Calculated properties

crystal	space group	system	theory	remark	surface energy [J/m²]	expt.
ClRb(1 1 0) surface	Pm-3m, no. 221	d_slab = 8.2 Å	PET-OMat-S+D3(BJ) (machine-learned potential)	-	0.29	-
S3Te2Zn5(1 0 0) surface	C2, no. 5	d_slab = 8.9 Å	GGA-PBEsol	-	0.74	-
wurtzite InN	P63mc	(10-10) surface, 15.5 Å film	r²SCAN	-	1.45	-
GeSiCSn	P3m1	(11-20) surface, 3.8 Å film	GGA-PBE	-	0.69	-
AlAsPt2Ti2(1 0 0) surface	Pmn21, no. 31	d_slab = 7.7 Å	GGA-PBEsol	-	1.98	-
ZnSiCS	R3m	(11-20) surface, 4.9 Å film	PBEsol+D3(BJ)	doubtful: it includes the strain energy of another functional's geometry	1.74	-
GeMgMn(0 0 1) surface	P4/nmm, no. 129	d_slab = 12.9 Å	GGA-PBE	doubtful: it includes the strain energy of another functional's geometry	0.94	-
As3GaIn2(0 1 0) surface	Cc, no. 9	d_slab = 12.6 Å	vdW-DF-C09	doubtful: it includes the strain energy of another functional's geometry	0.70	-
MgO2Zn(11-20) surface	P3m1, no. 156	d_slab = 4.9 Å	rigid-ion Morse (force field)	-	1.27	-
BiGaIrNi(1 0 0) surface	Pmn21, no. 31	d_slab = 7.8 Å	GGA-PBEsol	-	1.04	-
white tin (Sn)	-	(1 0 0) surface, d_slab = 8.9 Å	GGA-PBE	-	0.39	Sn (I41/amd): mean surface energy = 0.68 J/m² (polycrystal)
Li3Sb	Fm-3m	(110) surface, 4.6 Å film	optB88-vdW	doubtful: it includes the strain energy of another functional's geometry	0.60	-
scheelite-type O4PbW(0 0 1) surface	-	d_slab = 12.3 Å	PET-OMAD-S (machine-learned potential)	-	0.27	-
high-pressure cubic F2Pd(0 0 1) surface	-	d_slab = 10.5 Å	r²SCAN	doubtful: it includes the strain energy of another functional's geometry	-0.43	-
L10 PdNi	P4/mmm	(110) surface, 9.4 Å film	RPBE	-	1.47	-
NbSi6Ta2(0 0 1) surface	C222, no. 21	d_slab = 19.8 Å	GGA-PBE	-	2.40	-
α-Fe(1 1 1) surface	-	d_slab = 4.0 Å	PET-OMat-S (machine-learned potential)	-	2.74	Fe (Im-3m): mean surface energy = 2.17 J/m²
LaO6Y3(11-20) surface	P3m1, no. 156	d_slab = 3.7 Å	SevenNet-0 (machine-learned potential)	-	0.99	-
Ru2TiW(1 1 0) surface	P4/mmm, no. 123	d_slab = 6.3 Å	DFT-LDA	doubtful: it includes the strain energy of another functional's geometry	2.90	-
Heusler Co2MnSi(1 1 0) surface	Fm-3m, no. 225	d_slab = 7.9 Å	PET-OMat-S (machine-learned potential)	-	2.14	-
wurtzite CdSe(11-20) surface	P63mc, no. 186	d_slab = 8.6 Å	SevenNet-l3i5 (machine-learned potential)	-	0.24	-
CoPt2Rh(0 1 0) surface	C2/m, no. 12	d_slab = 5.4 Å	GGA-PBEsol	-	2.45	-
Na4PdPtAs4	C2/m	(100) surface, 6.8 Å film	GGA-PBE	-	0.25	-
C2TiZr(0 1 0) surface	Pmmn, no. 59	d_slab = 6.8 Å	r²SCAN	doubtful: it includes the strain energy of another functional's geometry	1.62	-